First-principles data

A (100) slab of TiMoSi2 in Imm2, #44 (6.2 Å thick) was studied in DFT-LDA, where its density of states within about 0.2 eV of the Fermi level equals 0.639 states/eV per atom.
Within DFT (PBE), a neutral Ni_Si center in ScNi2Si2 in I4/mmm, #139 (simulation box of 25 atoms) (remark: doubtful: the average over energy may be far from the value at the Fermi level itself, and can even change the other way) is found to have a density of states within about 0.4 eV of the Fermi level of 0.681 states/eV per atom.
LaLuTaAsO8 in Cm, #8 was studied in MACE-MPA-0 (machine-learned potential), where its volume equals 12.8 Å³ per atom.
In experiments on WO3 (phase not stated), the band gap is 2.6 eV (direct). α-WO3 in P4/ncc, #130 was studied in HSE06@PBE, where its computed band gap equals 2.62 eV.